First-principles data

r2SCAN predicts that the (010) facet of AuBa<sub>2</sub>O<sub>6</sub>Ta [P2<sub>1</sub>/m] (remark: perhaps lowered by a distortion) has a surface energy of 0.84 J/m². Eliashberg theory (on r2SCAN's linear response, with PBEsol's spin-orbit correction) gives SSb<sub>4</sub>Sc<sub>5</sub> [I4/mmm] a Sommerfeld coefficient γ in r2SCAN, with any correction for spin-orbit coupling of 9.54 mJ/(mol K²), a superconducting temperature by anisotropic Eliashberg theory in r2SCAN, with any correction for spin-orbit coupling of 7.8 K, an electron-phonon coupling λ of 0.57, a superconducting temperature by isotropic Eliashberg theory of 1.1 K, a spread of the superconducting gap over the Fermi surface in r2SCAN, with any correction for spin-orbit coupling of 396 % and a London penetration depth without defects in r2SCAN, with any correction for spin-orbit coupling of 94 nm. r2SCAN+rVV10 predicts that S<sub>6</sub>Sc<sub>3</sub>Y [P2<sub>1</sub>/m] has a density of 3.43 g/cm³, an energy above competing phases of 14 meV/atom and a cohesive energy of 5.80 eV/atom. r2SCAN gives Bi<sub>3</sub>O<sub>7</sub>Ta [P-1] an electronic permittivity by r2SCAN of 5.41. PBEsol predicts that the (11-23) facet of N<sub>2</sub>Ti<sub>3</sub> [R-3c] has a work function of 3.98 eV. HSE06 predicts that Ge<sub>2</sub>KO<sub>6</sub>Sc [C2/c] has a calculated band gap of 5.62 eV. r2SCAN predicts that tetragonal Ru<sub>2</sub>Si<sub>3</sub> has a net moment of 0.00 μB per atom. r2SCAN gives Sr4RhPt [C2/c] a root-mean-square Fermi velocity of 3.81 10⁵ m/s, a plasma frequency along a of 2.49 eV, a plasma frequency along b of 1.78 eV and a plasma frequency along c of 2.85 eV. r2SCAN+rVV10 gives In<sub>2</sub>Sb<sub>2</sub>C<sub>4</sub>N<sub>2</sub>H<sub>16</sub>S<sub>7</sub> [C2/c] an energy of formation of -0.33 eV per atom. r2SCAN+rVV10 predicts that BiLuO<sub>3</sub> [R3c] has a bulk modulus of 83 GPa. HSE06 predicts that As<sub>4</sub>Na<sub>4</sub>SiSr<sub>2</sub> [Cc] has a net moment of 0.00 μB per atom. HSE06 gives BaO<sub>9</sub>Si<sub>3</sub>Zr [P-6c2] a calculated least direct gap of 6.58 eV and a calculated band gap with spin-orbit coupling of 6.52 eV.